- Co₃Mn₂Si (space group P6₃/mmc), double counting: fixed, bands: r2scan, kelvin: 600, wavelength: 5000: r²SCAN+DMFT at 600 K with a fixed double counting paramagnetic gap from the DMFT optics calculation 0.0 eV, R(5000 nm) from DMFT 85 %, DMFT absorption coefficient at 5000 nm 30.5 per μm, DMFT optical spectral weight below 0.5 eV relative to band theory 95 %, solar absorptance α_s of a planar surface (DMFT) 35.3 %, DMFT-calculated visible light transmission (VLT) through a 10 nm metal layer 23 %
- CdTi₃C₂ MAX phase: DFT (r2SCAN) B_0 148 GPa